DFT results

r²SCAN gives Hf4Nb2C3P3 (C2/c) a formation energy of -1.14 eV/atom.
r²SCAN gives Y5MgPd6 (Immm) a formation energy of -0.85 eV/atom.
r2SCAN+U+rVV10 gives CuPd₂Cl₆ (No. 15) a formation energy of -0.62 eV/atom.
r²SCAN predicts that Rh₅In₇ (No. 107) has a formation energy of -0.39 eV/atom.
r²SCAN predicts that CrMn₂Ni₉ (No. 123) has a formation energy of -0.13 eV/atom.
r²SCAN gives Ba₄PuN₅ (No. 79) a formation energy of -0.84 eV/atom.
r²SCAN gives Ir₂MnGa (No. 123) a formation energy of -0.47 eV/atom.
r2SCAN+rVV10 gives Ba₂(H₂PO₃)₂(C₂O₄) (No. 15) a formation energy of -1.97 eV/atom.
r2SCAN+rVV10 predicts that C₁₄H₁₅ClO₂S (No. 2) has a formation energy of -0.15 eV/atom.
r²SCAN predicts that YScPdZn (P4mm) has a formation energy of -0.64 eV/atom.
r²SCAN gives Zr₂AuZn₆ (No. 164) a formation energy of -0.29 eV/atom.
r²SCAN predicts that Rh₂ZrSi (No. 63) has a formation energy of -1.03 eV/atom.
r²SCAN gives CaIrGa₆ (No. 123) a formation energy of -0.45 eV/atom.
r²SCAN predicts that Pt₂Si₃ (No. 194) has a formation energy of -0.54 eV/atom.
r²SCAN gives Cu₃ZnV₄O₁₄ (No. 1) a formation energy of -1.98 eV/atom.
r²SCAN gives AgIn(SeO₄)₂ (No. 148) a formation energy of -0.86 eV/atom.
r2SCAN+rVV10 predicts that C₁₂H₁₂CoN₄O₄ (No. 15) has a formation energy of -0.33 eV/atom.
r2SCAN+rVV10 gives C6H16Br6N4O4Re (P-1) a formation energy of -0.52 eV/atom.
r2SCAN+rVV10 predicts that Rb3AlSe3 (C2/m) has a formation energy of -1.39 eV/atom.
r²SCAN gives La3Rh7B2 (I4/mmm) a formation energy of -0.67 eV/atom.
r2SCAN+rVV10 gives LiIn₂PaTe₄ (No. 10) a formation energy of -0.68 eV/atom.
r²SCAN predicts that YNi2In (P63/mmc) has a formation energy of -0.40 eV/atom.
r²SCAN gives La₂P₃ (No. 166) a formation energy of -1.35 eV/atom.
r²SCAN gives Ba2Ag8Se7 (Pmn21) a formation energy of -0.68 eV/atom.